epitaxial In0.5Al0.5As on In0.5Ga0.5As(001) with no misfit strain relaxation, model's 40 As atoms bonded to two Al and two In in the In0.5Al0.5As in a stack | PBEsol on HSE06 geometries (remark: atoms' shifts narrowly missed their lab check; one small model of the interface; the alloy is an ordered stand-in; includes this model's interface dipole) | average initial-state arsenic 3d core-level binding energy shift with respect to the mean line position within the In0.5Ga0.5As: -0.17 eV | lowest initial-state shift ΔEB of the As 3d level relative to its mean in the interior of the In0.5Ga0.5As: -0.17 eV | maximum initial-state As 3d binding energy shift relative to the average line inside the In0.5Ga0.5As: -0.17 eV
epitaxial In0.5Ga0.5P on GaAs(001) with no misfit strain relaxation, model's 48 As atoms bonded to four Ga in the GaAs in a stack | PBEsol on HSE06 geometries (remark: atoms' shifts narrowly missed their lab check; one small model of the interface; the alloy is an ordered stand-in) | average initial-state arsenic 3d core-level binding energy shift with respect to the mean line position within the GaAs: 0.00 eV | lowest initial-state shift ΔEB of the As 3d level relative to its mean in the interior of the GaAs: -0.01 eV | maximum initial-state As 3d binding energy shift relative to the average line inside the GaAs: 0.00 eV
epitaxial Al0.25Ga0.75As on GaAs(001) with no misfit strain relaxation, model's 8 As atoms bonded to three Ga and one Al in the GaAs in a stack | PBEsol on HSE06 geometries (remark: atoms' shifts narrowly missed their lab check; one small model of the interface; the alloy is an ordered stand-in) | average initial-state arsenic 3d core-level binding energy shift with respect to the mean line position within the GaAs: -0.10 eV | lowest initial-state shift ΔEB of the As 3d level relative to its mean in the interior of the GaAs: -0.10 eV | maximum initial-state As 3d binding energy shift relative to the average line inside the GaAs: -0.10 eV